{"formula": "AlMn3Nb2", "sg": "P6_3/mmc", "xc": "r2SCAN", "density [g/cm³]": 7.07, "cohesive energy [eV/atom]": 4.55, "states at Fermi level [per eV per atom]": 0.565}
{"formula": "ZrTi2Fe2Rh3Sn3", "sg": "P3m1", "xc": "r²SCAN+DMFT at 600 K with a fixed double counting, paramagnetic", "paramagnet's gap by DMFT [eV]": 0.0, "largest instantaneous local moment along one axis by DMFT [μB]": 1.87, "paramagnet's largest lasting local moment along one axis by DMFT [μB]": 0.98}
{"formula": "luzonite-type In0.25Ga0.75P", "xc": "r2SCAN", "shear modulus [GPa]": 50, "Young's modulus [GPa]": 124}
{"formula": "HfNbMn3Ga", "sg": "P63mc", "case": "(11-20) surface", "xc": "r2SCAN", "surface energy [J/m²]": 2.1}
{"formula": "ReTi8Ba5O23", "sg": "P1", "xc": "r²SCAN+U, by a search for non-collinear orders", "net moment with spins free to turn [μB per formula unit]": 0.00}
{"formula": "MoFeO3", "sg": "P-31c", "xc": "r²SCAN+U", "density [g/cm³]": 6.00, "energy above competing phases [meV/atom]": 94}
{"formula": "NiCoS4", "sg": "P21/c", "case": "double counting: fixed, bands: pbesol, kelvin: 600", "xc": "PBEsol+DMFT at 600 K with a fixed double counting, paramagnetic", "paramagnet's gap by DMFT [eV]": 0.0, "mass enhancement by DMFT": 2.17, "electronic heat capacity coefficient γ by DMFT, per formula unit [mJ/(mol K²)]": 25.9, "paramagnet's largest lasting local moment along one axis by DMFT [μB]": 0.65, "largest instantaneous local moment along one axis by DMFT [μB]": 1.49}
{"formula": "NiP", "sg": "Pbca", "case": "(001) slab, nonmagnetic calculation", "xc": "r2SCAN", "work function [eV]": 5.2}
{"formula": "ZrSc6Sr7O18", "sg": "R-3", "xc": "r2SCAN", "magnetic moment [μB per atom]": 0.0}
{"formula": "GeSbBr8", "sg": "P-1", "xc": "r²SCAN+rVV10", "formation energy [eV per atom]": -0.5}
{"formula": "V2OS3", "sg": "C2/m", "xc": "r²SCAN+rVV10", "formation energy [eV per atom]": -1.4}
{"formula": "CuBa5C2O2", "sg": "P2/m", "xc": "r2SCAN", "remark": "the magnetic order is undecided", "largest atomic moment [μB]": 0.03, "magnetisation [T]": 0.04, "size of the spin polarisation at Fermi level [%]": 8}
{"formula": "GeWTe3", "sg": "P-1", "xc": "r²SCAN+rVV10", "formation energy [eV per atom]": -0.1}
{"formula": "CdPo", "sg": "Pnnm", "xc": "r2SCAN", "density [g/cm³]": 7.09, "cohesive energy [eV/atom]": 1.95, "lab value": "CdPo (sphalerite, F-43m): density = 7.2 g/cm³"}
{"formula": "NbAg2SbO6", "sg": "C2", "case": "(001) slab", "xc": "r2SCAN", "surface energy [J/m²]": 0.2}
{"formula": "SnSb2Se3S", "sg": "Pnma", "xc": "r²SCAN+rVV10", "formation energy [eV per atom]": -0.3}
{"formula": "NbO5P", "sg": "P-1", "xc": "r2SCAN", "magnetic moment [μB per atom]": 0.0}
{"formula": "TiCaO2", "sg": "R-3m", "case": "u: 6.5, double counting: following, bands: r2scan, kelvin: 600", "xc": "r²SCAN+DMFT at 600 K with U = 6.5 eV", "magnetic ions' share of the states at the poorer edge of the gap by DMFT, taken as 0 if there is no gap or a wide band sets it [%]": 86}
{"formula": "NiTiGe", "sg": "Pnma", "case": "(101) slab, nonmagnetic calculation", "xc": "r2SCAN", "work function [eV]": 4.1}
{"formula": "Mo2HfO5", "sg": "P-1", "xc": "r2SCAN", "magnetic moment [μB per atom]": 0.0}
{"formula": "CPN3", "sg": "P21", "xc": "r²SCAN+rVV10", "density [g/cm³]": 3.32, "energy above competing phases [meV/atom]": 308, "cohesive energy [eV/atom]": 5.08}
{"formula": "IrCd3O6", "sg": "R3", "xc": "r2SCAN", "density [g/cm³]": 8.16, "cohesive energy [eV/atom]": 3.78}
{"formula": "CuAgCsF6", "sg": "C2/c", "xc": "HSE06", "computed least direct gap [eV]": 2.60}
{"formula": "HfGe3", "sg": "I4/mmm", "xc": "r2SCAN", "volume [Å³ per atom]": 18}